Calculations on a Ga atom (bonded to 4 O; 2.43 Å from the defect) at an O vacancy (charge +2; the missing O was bonded to 1 In, 1 Ga and 1 Zn; nearest metals In at 2.2 Å, Ga at 2.4 Å, Zn at 2.7 Å, Zn at 2.8 Å and In at 3.2 Å) in InGaZnO₄ in the amorphous phase with r2SCAN meta-GGA (remark: such values missed their lab check; a learned potential made the glass) yield a quadrupole coupling C_Q of ⁷¹Ga of -20.6 MHz and a field-gradient asymmetry η of 0.73.